DFT results

Hf4 K3 N9 Ta2 (space group #12) by r2SCAN meta-GGA → formation energy from the elements -1.4 eV atom⁻¹
Tb3Al2 (space group P42/mnm) by r2SCAN meta-GGA (remark: 4f moments left out) → largest site-resolved magnetic moment 0.10 μ_B, magnetisation μ0M 0.00 T, absolute spin polarisation at the Fermi level 0.00 %, energetic preference for ferromagnetism over the lowest-lying alternative ordering -43 meV per magnetic atom
Hf9 Si10 V11 (space group #75) by r2SCAN meta-GGA → formation energy from the elements -0.7 eV atom⁻¹
Ag16 Al7 B7 Mn1 O32 Si1 (space group #1) by r2SCAN meta-GGA → atomic volume 11 Å^3/atom